Relaxed structures from a DFT study of In at the Σ7 (321)[-111] symmetric tilt grain boundary in bcc Mo

They can include metastable forms and reference structures, such as a clean host or a free molecule. Learned potentials proposed many of the starting structures, and made any amorphous part.

A periodic cell (InMo149), relaxed in r2SCAN with the first 20 atoms held:
150
Lattice="7.2764 6.8065 0 -6.3669 6.8065 0 0 0 25.7458" pbc="T T T"
Mo -0.894 1.156 0.536
Mo -4.533 7.961 0.536
Mo -1.804 7.962 0.536
Mo 0.925 7.962 0.536
Mo 3.654 7.962 0.536
Mo -1.869 3.673 0.943
Mo 0.859 3.672 0.943
Mo 3.588 3.673 0.943
Mo -0.05 10.479 0.943
Mo 2.678 10.479 0.943
Mo 0.036 1.312 23.963
Mo -3.602 8.119 23.963
Mo -0.873 8.119 23.963
Mo 1.855 8.119 23.963
Mo 4.584 8.119 23.963
Mo -2.767 5.698 24.999
Mo -0.039 5.698 24.999
Mo 2.69 5.698 24.999
Mo 5.419 5.698 24.999
Mo 1.78 12.504 24.999
Mo -5.48 6.001 2.042
Mo -2.752 6 2.042
Mo -0.025 6.002 2.036
Mo 2.707 6.003 2.04
Mo 5.434 6.001 2.042
Mo -0.028 1.688 2.894
Mo -3.667 8.493 2.895
Mo -0.938 8.498 2.894
Mo 1.792 8.498 2.894
Mo 4.522 8.499 2.894
Mo -3.658 4.079 3.634
Mo -0.93 4.078 3.628
Mo 1.797 4.076 3.618
Mo -1.838 10.883 3.631
Mo 0.892 10.884 3.632
Mo -4.588 6.51 4.532
Mo -1.861 6.513 4.531
Mo 0.868 6.513 4.533
Mo 3.598 6.514 4.531
Mo 6.329 6.511 4.533
Mo -1.859 2.148 5.371
Mo 0.867 2.148 5.372
Mo -2.772 8.957 5.368
Mo -0.041 8.959 5.366
Mo 2.689 8.956 5.366
Mo -2.762 4.566 6.187
Mo -0.03 4.571 6.177
Mo 2.696 4.566 6.163
Mo -0.936 11.372 6.181
Mo 1.777 11.376 6.199
Mo -0.031 0.197 7.04
Mo -3.679 7.007 7.045
Mo -0.95 7.017 7.042
Mo 1.776 7.026 7.035
Mo 4.513 7.013 7.031
Mo -0.954 2.626 7.907
Mo 1.771 2.627 7.913
Mo -1.858 9.436 7.902
Mo 0.885 9.432 7.91
Mo 3.595 9.444 7.912
Mo 3.557 5.029 8.598
Mo -4.581 5.044 8.7
Mo -1.85 5.043 8.694
Mo 0.861 5.032 8.668
Mo -0.045 11.861 8.725
Mo -0.031 7.516 9.547
Mo 5.461 7.557 9.53
Mo -5.474 7.523 9.566
Mo -2.767 7.513 9.553
Mo 2.72 7.497 9.564
Mo -2.747 3.101 10.526
Mo -0.013 3.085 10.531
Mo 2.704 3.097 10.539
Mo -0.873 9.798 10.503
Mo 1.808 9.892 10.529
Mo -3.688 5.501 11.087
Mo -0.98 5.505 11.087
Mo 1.667 5.508 11.064
In 4.422 5.456 11.095
Mo 0.882 12.299 11.121
Mo -0.889 1.122 12.118
Mo -4.523 7.932 12.135
Mo -1.798 7.92 12.124
Mo 0.941 7.933 12.138
Mo 3.658 7.979 12.148
Mo 2.73 5.647 13.394
Mo -2.742 5.668 13.413
Mo -0.009 5.673 13.415
Mo 1.836 12.482 13.429
Mo 5.52 5.657 13.487
Mo -1.758 3.143 13.815
Mo 0.958 3.132 13.809
Mo 0.064 9.945 13.825
Mo 2.798 9.95 13.824
Mo -2.681 9.948 13.856
Mo -4.519 7.619 14.931
Mo -1.787 7.622 14.926
Mo 0.948 7.61 14.923
Mo 3.664 7.615 14.923
Mo 6.395 7.618 14.924
Mo -3.603 5.121 15.783
Mo -0.88 5.119 15.772
Mo 1.851 5.127 15.762
Mo 4.585 5.124 15.773
Mo 0.951 11.927 15.795
Mo 0.021 2.739 16.52
Mo 2.751 2.74 16.517
Mo -0.884 9.541 16.523
Mo 1.837 9.541 16.52
Mo 4.567 9.54 16.517
Mo -5.42 7.108 17.42
Mo -2.691 7.104 17.419
Mo 0.038 7.102 17.417
Mo 2.769 7.1 17.415
Mo 5.495 7.105 17.422
Mo 0.941 4.66 18.249
Mo -1.785 4.662 18.253
Mo 3.668 4.662 18.253
Mo 0.033 11.469 18.257
Mo 2.765 11.468 18.258
Mo -0.888 2.244 19.071
Mo 1.841 2.242 19.072
Mo -1.797 9.049 19.07
Mo 0.935 9.048 19.07
Mo 3.66 9.049 19.07
Mo -3.613 6.605 19.929
Mo -0.885 6.606 19.927
Mo 1.842 6.606 19.928
Mo 4.572 6.606 19.93
Mo 0.934 13.412 19.931
Mo -2.705 4.176 20.797
Mo 0.024 4.176 20.796
Mo 2.752 4.176 20.792
Mo -0.886 10.982 20.796
Mo 1.843 10.982 20.798
Mo 0.923 1.766 21.576
Mo -2.715 8.573 21.577
Mo 0.013 8.572 21.577
Mo 2.741 8.572 21.576
Mo 5.47 8.572 21.576
Mo -4.54 6.103 22.44
Mo -1.812 6.103 22.44
Mo 0.917 6.102 22.438
Mo 3.645 6.101 22.439
Mo 6.374 6.102 22.439
Mo -0.912 3.725 23.41
Mo 1.815 3.727 23.411
Mo -1.823 10.533 23.407
Mo 0.906 10.532 23.41
Mo 3.637 10.532 23.411

A slab (InMo149), relaxed in r2SCAN with the first 20 atoms held:
150
Lattice="7.2764 6.8065 0 -6.3669 6.8065 0 0 0 37.22" pbc="T T F"
Mo 0.014 1.483 17.141
Mo -3.624 8.29 17.141
Mo -0.895 8.29 17.141
Mo 1.833 8.29 17.141
Mo 4.562 8.29 17.141
Mo -2.746 5.765 18.059
Mo -0.018 5.765 18.059
Mo 2.711 5.765 18.059
Mo 5.44 5.765 18.059
Mo 1.801 12.571 18.059
Mo -0.871 1.008 19.441
Mo -4.51 7.814 19.441
Mo -1.781 7.814 19.441
Mo 0.948 7.814 19.441
Mo 3.676 7.814 19.441
Mo -1.858 3.556 19.504
Mo 0.871 3.555 19.504
Mo 3.599 3.556 19.504
Mo -0.039 10.362 19.504
Mo 2.69 10.362 19.504
Mo -2.735 5.773 6.503
Mo -0.006 5.772 6.503
Mo 2.722 5.772 6.503
Mo 5.451 5.772 6.503
Mo 1.813 12.579 6.503
Mo -1.853 3.373 7.245
Mo 0.876 3.373 7.245
Mo 3.604 3.373 7.245
Mo -0.034 10.18 7.245
Mo 2.695 10.18 7.245
Mo -4.537 7.756 7.955
Mo -1.808 7.756 7.955
Mo 0.92 7.756 7.955
Mo 3.649 7.756 7.955
Mo 6.378 7.756 7.955
Mo -3.601 5.327 8.82
Mo -0.872 5.327 8.82
Mo 1.857 5.327 8.82
Mo 4.585 5.327 8.82
Mo 0.947 12.133 8.82
Mo -2.687 2.896 9.653
Mo 0.041 2.896 9.653
Mo 2.77 2.896 9.653
Mo -0.868 9.703 9.653
Mo 1.86 9.702 9.653
Mo -5.424 7.269 10.501
Mo -2.695 7.269 10.501
Mo 0.034 7.269 10.501
Mo 2.762 7.269 10.501
Mo 5.491 7.269 10.501
Mo -1.807 4.83 11.369
Mo 0.922 4.83 11.369
Mo 3.65 4.831 11.369
Mo 0.012 11.637 11.369
Mo 2.741 11.637 11.369
Mo -0.899 2.401 12.2
Mo 1.83 2.401 12.2
Mo -1.808 9.208 12.2
Mo 0.921 9.208 12.2
Mo 3.649 9.208 12.2
Mo -3.63 6.779 13.039
Mo -0.902 6.779 13.039
Mo 1.827 6.779 13.039
Mo 4.556 6.779 13.039
Mo 0.918 13.585 13.039
Mo -2.714 4.347 13.892
Mo 0.015 4.347 13.892
Mo 2.743 4.347 13.892
Mo -0.895 11.153 13.892
Mo 1.834 11.153 13.892
Mo 0.92 1.927 14.705
Mo -2.718 8.733 14.705
Mo 0.01 8.734 14.705
Mo 2.739 8.734 14.705
Mo 5.468 8.734 14.705
Mo -4.546 6.284 15.543
Mo -1.817 6.284 15.543
Mo 0.912 6.284 15.543
Mo 3.641 6.285 15.543
Mo 6.369 6.284 15.543
Mo -0.895 3.864 16.473
Mo 1.834 3.864 16.474
Mo -1.805 10.67 16.474
Mo 0.924 10.671 16.474
Mo 3.653 10.67 16.474
Mo -2.744 5.809 20.862
Mo -0.023 5.811 20.869
Mo 2.707 5.811 20.867
Mo 5.437 5.812 20.866
Mo 1.799 12.622 20.872
Mo 0.004 1.535 21.751
Mo -3.633 8.341 21.752
Mo -0.907 8.339 21.754
Mo 1.822 8.34 21.753
Mo 4.552 8.341 21.75
Mo -3.63 3.909 22.441
Mo -0.899 3.909 22.447
Mo 1.831 3.908 22.441
Mo -1.81 10.715 22.442
Mo 0.918 10.713 22.44
Mo -4.561 6.333 23.354
Mo -1.837 6.336 23.372
Mo 0.897 6.338 23.368
Mo 3.624 6.335 23.365
Mo 6.353 6.335 23.364
Mo -1.83 1.975 24.186
Mo 0.903 1.966 24.197
Mo -2.74 8.778 24.201
Mo -0.011 8.78 24.194
Mo 2.72 8.779 24.188
Mo -2.734 4.396 25.011
Mo -0.004 4.391 25.003
Mo 2.723 4.388 25.005
Mo -0.916 11.19 25.01
Mo 1.816 11.2 25.013
Mo -0.002 0.018 25.85
Mo -3.638 6.821 25.885
Mo -0.91 6.821 25.867
Mo 1.809 6.824 25.865
Mo 4.544 6.819 25.853
Mo -0.897 2.468 26.716
Mo 1.831 2.468 26.732
Mo -1.808 9.261 26.723
Mo 0.927 9.267 26.717
Mo 3.655 9.268 26.717
Mo -4.524 4.884 27.576
Mo -1.788 4.884 27.57
Mo 0.943 4.883 27.567
Mo 3.661 4.881 27.562
Mo 0.02 11.68 27.563
Mo -5.465 7.313 28.39
Mo -2.733 7.314 28.377
Mo -0.013 7.325 28.439
Mo 2.75 7.32 28.386
Mo 5.473 7.319 28.387
Mo -0.869 9.78 29.239
Mo -2.738 2.945 29.266
Mo 2.749 2.902 29.283
Mo -0.02 2.957 29.257
Mo 1.833 9.755 29.27
Mo -0.903 5.317 29.962
Mo -3.655 5.405 29.979
Mo 1.776 5.367 29.976
Mo 4.482 5.37 29.974
Mo 0.851 12.167 29.968
Mo -4.73 7.765 30.694
Mo 0.973 7.768 30.71
Mo 3.633 7.756 30.709
Mo 6.301 7.752 30.72
In -1.899 7.841 31.168

A slab (InMo150), relaxed in r2SCAN with the first 20 atoms held:
151
Lattice="7.2764 6.8065 0 -6.3669 6.8065 0 0 0 37.22" pbc="T T F"
Mo 0.014 1.483 17.141
Mo -3.624 8.29 17.141
Mo -0.895 8.29 17.141
Mo 1.833 8.29 17.141
Mo 4.562 8.29 17.141
Mo -2.746 5.765 18.059
Mo -0.018 5.765 18.059
Mo 2.711 5.765 18.059
Mo 5.44 5.765 18.059
Mo 1.801 12.571 18.059
Mo -0.871 1.008 19.441
Mo -4.51 7.814 19.441
Mo -1.781 7.814 19.441
Mo 0.948 7.814 19.441
Mo 3.676 7.814 19.441
Mo -1.858 3.556 19.504
Mo 0.871 3.555 19.504
Mo 3.599 3.556 19.504
Mo -0.039 10.362 19.504
Mo 2.69 10.362 19.504
Mo -2.734 5.774 6.503
Mo -0.006 5.774 6.503
Mo 2.723 5.774 6.503
Mo 5.452 5.774 6.503
Mo 1.814 12.581 6.503
Mo -1.852 3.375 7.245
Mo 0.876 3.375 7.246
Mo 3.605 3.375 7.245
Mo -0.033 10.182 7.245
Mo 2.695 10.182 7.245
Mo -4.537 7.757 7.955
Mo -1.808 7.758 7.955
Mo 0.921 7.757 7.955
Mo 3.649 7.757 7.955
Mo 6.378 7.757 7.955
Mo -3.6 5.329 8.82
Mo -0.872 5.329 8.82
Mo 1.857 5.329 8.82
Mo 4.586 5.329 8.82
Mo 0.948 12.135 8.82
Mo -2.687 2.898 9.653
Mo 0.042 2.898 9.653
Mo 2.77 2.898 9.653
Mo -0.868 9.704 9.653
Mo 1.861 9.704 9.653
Mo -5.423 7.271 10.501
Mo -2.695 7.271 10.501
Mo 0.034 7.271 10.501
Mo 2.763 7.271 10.501
Mo 5.491 7.271 10.501
Mo -1.807 4.832 11.369
Mo 0.922 4.832 11.369
Mo 3.651 4.832 11.369
Mo 0.013 11.638 11.369
Mo 2.741 11.638 11.369
Mo -0.898 2.402 12.2
Mo 1.83 2.402 12.2
Mo -1.808 9.209 12.2
Mo 0.921 9.209 12.2
Mo 3.65 9.209 12.2
Mo -3.63 6.78 13.039
Mo -0.901 6.78 13.039
Mo 1.827 6.78 13.039
Mo 4.556 6.78 13.039
Mo 0.918 13.586 13.039
Mo -2.714 4.348 13.891
Mo 0.015 4.348 13.892
Mo 2.744 4.348 13.892
Mo -0.895 11.154 13.892
Mo 1.834 11.154 13.892
Mo 0.92 1.928 14.705
Mo -2.718 8.734 14.705
Mo 0.011 8.734 14.705
Mo 2.739 8.734 14.705
Mo 5.468 8.734 14.705
Mo -4.545 6.285 15.543
Mo -1.817 6.285 15.543
Mo 0.912 6.285 15.543
Mo 3.641 6.285 15.542
Mo 6.369 6.285 15.542
Mo -0.895 3.864 16.473
Mo 1.834 3.864 16.474
Mo -1.804 10.671 16.473
Mo 0.925 10.671 16.473
Mo 3.653 10.671 16.474
Mo -2.751 5.81 20.867
Mo -0.021 5.811 20.869
Mo 2.708 5.809 20.866
Mo 5.434 5.809 20.866
Mo 1.797 12.616 20.866
Mo 0.005 1.531 21.752
Mo -3.632 8.336 21.752
Mo -0.906 8.336 21.753
Mo 1.824 8.335 21.752
Mo 4.551 8.336 21.751
Mo -3.63 3.905 22.44
Mo -0.902 3.905 22.442
Mo 1.828 3.905 22.439
Mo -1.81 10.712 22.439
Mo 0.917 10.712 22.434
Mo -4.562 6.33 23.366
Mo -1.834 6.331 23.366
Mo 0.892 6.329 23.362
Mo 3.623 6.33 23.366
Mo 6.353 6.331 23.366
Mo -1.829 1.971 24.19
Mo 0.9 1.97 24.189
Mo -2.741 8.775 24.193
Mo -0.013 8.774 24.191
Mo 2.715 8.776 24.188
Mo -2.732 4.385 25.01
Mo -0.002 4.384 25.009
Mo 2.724 4.384 25.006
Mo -0.914 11.19 25.006
Mo 1.813 11.193 25.007
Mo -0.006 0.015 25.858
Mo -3.648 6.816 25.86
Mo -0.92 6.815 25.867
Mo 1.814 6.814 25.867
Mo 4.544 6.819 25.86
Mo -0.89 2.449 26.719
Mo 1.83 2.456 26.732
Mo -1.813 9.261 26.725
Mo 0.917 9.26 26.724
Mo 3.65 9.255 26.718
Mo -4.53 4.887 27.559
Mo -1.794 4.878 27.56
Mo 0.928 4.876 27.571
Mo 3.661 4.884 27.571
Mo 0.019 11.691 27.565
Mo -5.434 7.307 28.406
Mo -2.712 7.314 28.416
Mo 0.022 7.323 28.393
Mo 2.733 7.301 28.388
Mo 5.477 7.306 28.398
Mo 1.79 9.734 29.245
Mo 4.504 9.715 29.19
Mo 0.01 2.926 29.315
Mo 2.718 2.941 29.279
Mo -0.934 9.741 29.272
Mo -3.683 5.348 30.009
Mo -0.946 5.385 29.998
Mo 1.781 5.373 29.986
Mo 4.485 5.374 29.987
Mo 0.868 12.14 29.973
Mo -4.59 7.748 30.741
Mo -1.858 7.758 30.722
Mo 0.909 7.773 30.707
Mo 6.354 7.727 30.75
Mo 3.646 7.809 30.756
In -1.856 3.407 31.841

A slab (InMo149), relaxed in r2SCAN with the first 20 atoms held:
150
Lattice="7.2764 6.8065 0 -6.3669 6.8065 0 0 0 37.22" pbc="T T F"
Mo 0.014 1.483 17.141
Mo -3.624 8.29 17.141
Mo -0.895 8.29 17.141
Mo 1.833 8.29 17.141
Mo 4.562 8.29 17.141
Mo -2.746 5.765 18.059
Mo -0.018 5.765 18.059
Mo 2.711 5.765 18.059
Mo 5.44 5.765 18.059
Mo 1.801 12.571 18.059
Mo -0.871 1.008 19.441
Mo -4.51 7.814 19.441
Mo -1.781 7.814 19.441
Mo 0.948 7.814 19.441
Mo 3.676 7.814 19.441
Mo -1.858 3.556 19.504
Mo 0.871 3.555 19.504
Mo 3.599 3.556 19.504
Mo -0.039 10.362 19.504
Mo 2.69 10.362 19.504
Mo -2.735 5.774 6.503
Mo -0.006 5.774 6.503
Mo 2.723 5.774 6.503
Mo 5.451 5.774 6.503
Mo 1.813 12.581 6.503
Mo -1.853 3.375 7.246
Mo 0.876 3.375 7.245
Mo 3.605 3.375 7.245
Mo -0.034 10.181 7.245
Mo 2.695 10.181 7.245
Mo -4.537 7.757 7.955
Mo -1.808 7.757 7.955
Mo 0.92 7.757 7.955
Mo 3.649 7.757 7.955
Mo 6.378 7.757 7.955
Mo -3.601 5.328 8.82
Mo -0.872 5.328 8.82
Mo 1.857 5.328 8.82
Mo 4.585 5.328 8.82
Mo 0.947 12.135 8.82
Mo -2.687 2.897 9.653
Mo 0.041 2.897 9.653
Mo 2.77 2.897 9.653
Mo -0.868 9.704 9.653
Mo 1.861 9.704 9.653
Mo -5.424 7.271 10.501
Mo -2.695 7.271 10.501
Mo 0.034 7.27 10.501
Mo 2.762 7.271 10.501
Mo 5.491 7.271 10.501
Mo -1.807 4.832 11.369
Mo 0.922 4.832 11.369
Mo 3.65 4.832 11.369
Mo 0.012 11.638 11.369
Mo 2.741 11.638 11.369
Mo -0.899 2.402 12.2
Mo 1.83 2.402 12.2
Mo -1.808 9.209 12.2
Mo 0.921 9.209 12.2
Mo 3.649 9.209 12.2
Mo -3.63 6.78 13.039
Mo -0.902 6.78 13.039
Mo 1.827 6.78 13.039
Mo 4.556 6.78 13.039
Mo 0.918 13.586 13.039
Mo -2.714 4.347 13.892
Mo 0.015 4.348 13.892
Mo 2.744 4.347 13.891
Mo -0.895 11.154 13.891
Mo 1.834 11.154 13.892
Mo 0.92 1.928 14.705
Mo -2.718 8.734 14.705
Mo 0.011 8.734 14.705
Mo 2.739 8.734 14.705
Mo 5.468 8.734 14.705
Mo -4.545 6.285 15.543
Mo -1.817 6.285 15.542
Mo 0.912 6.285 15.542
Mo 3.64 6.285 15.542
Mo 6.369 6.285 15.542
Mo -0.895 3.864 16.473
Mo 1.833 3.865 16.474
Mo -1.804 10.67 16.473
Mo 0.924 10.671 16.473
Mo 3.653 10.671 16.474
Mo -2.75 5.811 20.866
Mo -0.026 5.811 20.865
Mo 2.706 5.81 20.864
Mo 5.434 5.809 20.866
Mo 1.798 12.618 20.865
Mo 0.005 1.53 21.752
Mo -3.636 8.337 21.754
Mo -0.907 8.338 21.752
Mo 1.823 8.338 21.75
Mo 4.553 8.337 21.751
Mo -3.629 3.908 22.439
Mo -0.9 3.906 22.437
Mo 1.826 3.906 22.427
Mo -1.816 10.715 22.445
Mo 0.919 10.715 22.439
Mo -4.561 6.332 23.366
Mo -1.834 6.335 23.364
Mo 0.899 6.329 23.368
Mo 3.623 6.334 23.368
Mo 6.354 6.333 23.367
Mo -1.831 1.97 24.193
Mo 0.897 1.979 24.196
Mo -2.742 8.786 24.194
Mo -0.011 8.782 24.185
Mo 2.721 8.779 24.186
Mo -2.723 4.384 25.002
Mo 0 4.391 25.007
Mo 2.729 4.393 25.024
Mo -0.912 11.196 25.002
Mo 1.811 11.196 25.009
Mo -0.011 0.016 25.857
Mo -3.647 6.82 25.856
Mo -0.918 6.825 25.857
Mo 1.812 6.827 25.858
Mo 4.537 6.821 25.857
Mo -0.899 2.447 26.73
Mo 1.826 2.457 26.73
Mo -1.806 9.266 26.714
Mo 0.929 9.258 26.701
Mo 3.656 9.265 26.715
Mo -4.516 4.885 27.545
Mo 3.661 4.876 27.546
Mo -1.798 4.885 27.567
Mo 0.925 4.884 27.566
Mo 0 11.697 27.575
Mo -5.433 7.326 28.399
Mo -2.712 7.317 28.4
Mo 0.019 7.325 28.381
Mo 2.766 7.299 28.411
Mo 5.472 7.308 28.414
Mo -0.887 9.707 29.229
Mo 1.817 9.75 29.245
Mo -0.011 2.942 29.278
Mo -2.741 2.96 29.267
Mo 2.734 2.975 29.267
Mo 0.941 12.155 29.942
Mo -3.697 5.366 29.993
Mo -0.958 5.37 29.98
Mo 1.69 5.396 29.969
In 4.493 5.176 30.583
Mo -1.832 7.749 30.7
Mo 6.287 7.71 30.701
Mo -4.589 7.764 30.7
Mo 0.891 7.81 30.723
Mo 3.533 7.873 30.722

A slab (InMo149), relaxed in r2SCAN with the first 20 atoms held:
150
Lattice="7.2764 6.8065 0 -6.3669 6.8065 0 0 0 37.22" pbc="T T F"
Mo 0.014 1.483 17.141
Mo -3.624 8.29 17.141
Mo -0.895 8.29 17.141
Mo 1.833 8.29 17.141
Mo 4.562 8.29 17.141
Mo -2.746 5.765 18.059
Mo -0.018 5.765 18.059
Mo 2.711 5.765 18.059
Mo 5.44 5.765 18.059
Mo 1.801 12.571 18.059
Mo -0.871 1.008 19.441
Mo -4.51 7.814 19.441
Mo -1.781 7.814 19.441
Mo 0.948 7.814 19.441
Mo 3.676 7.814 19.441
Mo -1.858 3.556 19.504
Mo 0.871 3.555 19.504
Mo 3.599 3.556 19.504
Mo -0.039 10.362 19.504
Mo 2.69 10.362 19.504
Mo 5.403 5.725 6.521
Mo -2.713 5.765 6.522
Mo 0.007 5.823 6.497
Mo 2.648 5.887 6.5
Mo 1.805 12.585 6.523
In -2.759 9.997 6.641
Mo -1.841 3.383 7.239
Mo 0.805 3.413 7.249
Mo 2.696 10.186 7.227
Mo 0.056 10.167 7.278
Mo 6.375 7.761 7.946
Mo -1.776 7.72 7.996
Mo -4.523 7.795 7.957
Mo 0.928 7.764 7.98
Mo 3.644 7.781 7.958
Mo -3.597 5.328 8.822
Mo -0.868 5.336 8.841
Mo 1.878 5.313 8.811
Mo 4.585 5.32 8.809
Mo 0.958 12.144 8.822
Mo -0.888 9.715 9.645
Mo -2.687 2.901 9.653
Mo 0.036 2.901 9.655
Mo 2.771 2.893 9.675
Mo 1.872 9.709 9.677
Mo -5.429 7.271 10.492
Mo -2.693 7.274 10.508
Mo 0.04 7.268 10.521
Mo 2.768 7.274 10.507
Mo 5.49 7.263 10.493
Mo -1.806 4.838 11.371
Mo 0.924 4.84 11.369
Mo 3.648 4.834 11.371
Mo 0.01 11.641 11.37
Mo 2.741 11.64 11.371
Mo -0.892 2.408 12.198
Mo 1.838 2.409 12.182
Mo -1.804 9.212 12.204
Mo 0.919 9.212 12.197
Mo 3.663 9.206 12.204
Mo -3.63 6.786 13.035
Mo -0.898 6.782 13.044
Mo 1.832 6.78 13.044
Mo 4.558 6.778 13.036
Mo 0.919 13.594 13.034
Mo -2.714 4.35 13.893
Mo 0.019 4.343 13.889
Mo 2.744 4.349 13.889
Mo -0.892 11.156 13.89
Mo 1.837 11.153 13.891
Mo 0.919 1.927 14.713
Mo -2.721 8.736 14.699
Mo 0.012 8.736 14.705
Mo 2.741 8.735 14.706
Mo 5.469 8.734 14.706
Mo -4.547 6.284 15.541
Mo -1.817 6.284 15.541
Mo 0.912 6.285 15.544
Mo 3.641 6.284 15.543
Mo 6.369 6.284 15.543
Mo -0.896 3.865 16.476
Mo 1.833 3.864 16.475
Mo -1.805 10.669 16.473
Mo 0.925 10.671 16.473
Mo 3.653 10.67 16.474
Mo -2.747 5.811 20.866
Mo -0.017 5.811 20.867
Mo 2.712 5.81 20.866
Mo 5.441 5.81 20.865
Mo 1.802 12.616 20.867
Mo 0.008 1.531 21.751
Mo -3.63 8.338 21.752
Mo -0.901 8.337 21.752
Mo 1.828 8.337 21.752
Mo 4.557 8.337 21.752
Mo -3.624 3.906 22.439
Mo -0.896 3.907 22.439
Mo 1.833 3.906 22.439
Mo -1.805 10.713 22.439
Mo 0.924 10.712 22.439
Mo -4.558 6.332 23.366
Mo -1.829 6.332 23.366
Mo 0.9 6.332 23.366
Mo 3.629 6.332 23.366
Mo 6.357 6.332 23.366
Mo -1.826 1.971 24.19
Mo 0.903 1.971 24.19
Mo -2.736 8.778 24.19
Mo -0.007 8.777 24.19
Mo 2.722 8.777 24.19
Mo -2.729 4.386 25.005
Mo 0 4.386 25.005
Mo 2.729 4.386 25.005
Mo -0.91 11.192 25.005
Mo 1.819 11.192 25.005
Mo -0.002 0.011 25.859
Mo -3.64 6.818 25.859
Mo -0.912 6.818 25.859
Mo 1.817 6.818 25.859
Mo 4.546 6.818 25.859
Mo -0.89 2.454 26.721
Mo 1.839 2.454 26.721
Mo -1.8 9.261 26.721
Mo 0.929 9.26 26.721
Mo 3.658 9.26 26.721
Mo -4.519 4.879 27.568
Mo -1.79 4.879 27.568
Mo 0.938 4.879 27.568
Mo 3.667 4.879 27.568
Mo 0.029 11.686 27.567
Mo -5.434 7.314 28.402
Mo -2.706 7.314 28.402
Mo 0.023 7.314 28.402
Mo 2.752 7.314 28.402
Mo 5.48 7.314 28.402
Mo -2.729 2.934 29.27
Mo 0 2.934 29.27
Mo 2.728 2.934 29.27
Mo -0.91 9.741 29.27
Mo 1.819 9.741 29.27
Mo -3.689 5.359 29.974
Mo -0.96 5.359 29.974
Mo 1.768 5.359 29.974
Mo 4.497 5.359 29.974
Mo 0.859 12.166 29.974
Mo -4.57 7.757 30.718
Mo -1.841 7.757 30.718
Mo 0.887 7.757 30.718
Mo 3.616 7.757 30.718
Mo 6.345 7.757 30.718
